First-principles data

| Crystal | Space group | System | Theory | Remark | Result |
|---|---|---|---|---|---|
| Ba-substituted Pbca Hf0.5Zr0.5O2 (antipolar orthorhombic), Ba/(all cations) = 3.12%, compensating O vacancy site fraction = 1.56% | - | -1% biaxial strain relative to the polar phase's (111) plane, lowest-energy orientation for this phase, one Zr16Hf15BaO63 SQS cell | r2SCAN+rVV10 | not checked against measurements | shortest edge of the pseudocubic cell 5.009 Å; middle edge of the pseudocubic cell 5.084 Å; longest edge of the pseudocubic cell 5.246 Å |
| diamond cubic Si | - | substitutional Au neighboring a Mn interstitial defect, charge +1, spin 3/2, about C3v symmetry, nucleus: Si with 3 Si at 2.35 to 2.37 Å, 1 Au at 2.50 Å and 1 Mn at 2.72 Å, 2.72 Å from the atom with the most spin, mean of 3 alike | PBEsol on HSE06 geometries | may be spin-contaminated; sensitive to the k-mesh; the isotropic part lacks core polarization | isotropic ²⁹Si hyperfine coupling a 14.8 MHz; axial ²⁹Si hyperfine coupling b (A∥ = a + 2b) 4.43 MHz |
| Ni3Si | Pm-3m | Zn dopant on a Si site | optB86b-vdW on r2SCAN geometries | not checked against measurements | solution energy (against bulk Zn and bulk Si) 1.29 eV |
| Al(CH3)3(a) → Al(CH3)2(a) + CH3(a) on Al-terminated Al3Ti(110) with 3.6 adsorbed CH3CH(CH3)O per nm² | - | surface cell area 1.4 nm² | harmonic transition-state theory on rev-vdW-DF2 | this method missed its lab check on clean surfaces' barriers; an adsorbed state may be short-lived; the saddle has no imaginary mode on a rigid slab; the layer rearranges into a higher form than its reference, and a lower one may exist | log10 of the forward rate constant in s⁻¹ (200 °C) 2.6; log10 of the forward rate constant in s⁻¹ (300 °C) 3.8; log10 of the forward rate constant in s⁻¹ (400 °C) 4.6 |